Calculated properties

We ran HSE06 on Al on Hf's site next to La on Hf's site in monoclinic HfO2 in P21/c (charge -1, spin 1/2, about C1 symmetry, nucleus: O with 1 Al at 1.87 Å, 1 O at 2.11 Å, 1 Hf at 2.13 Å and 1 La at 2.47 Å, with the most spin) (remark: this charge is never the stable one) and found that its ¹⁷O isotropic hyperfine coupling constant is -69.7 MHz, its anisotropic part b of the ¹⁷O hyperfine interaction (A∥ = a_iso + 2b) is -78.4 MHz, its eQV_zz/h at the ¹⁷O nucleus is -7.43 MHz, its quadrupolar asymmetry parameter η_Q is 0.75, its Voronoi spin population of the atom is 0.482 electrons and its integrated s spin density inside the atomic PAW sphere is 0.012 electrons.